First-principles data

one-shot HSE06 on r²SCAN+rVV10 orbitals and geometries predicts that a free-standing (010)-oriented film of polar orthorhombic HfO2 (Pmn21, 8 cation layers thick) (indexed on a 3.4 × 5.1 × 3.8 Å cell, bare) (remark: not checked against measurements) has an E(parent bulk) − E(monoclinic P21/c bulk) of 136.2 meV per cation.

HSE06 on r²SCAN+rVV10 geometries gives an isolated slab with 6 metal-atom layers built from bulk ferroelectric Pca21 ZrO2 in the (001) orientation (polar axis c, with 1 HCl taken up on each face per 27 Å² cell, faces named by its polarization as cut) (remark: not checked against measurements) an E(parent bulk) − E(monoclinic P21/c bulk) of 62.7 meV per cation.